Al2In4SbAs4P (space group P1) was studied in SevenNet-0 (machine-learned potential), where its formation energy per atom equals -0.29 eV per atom.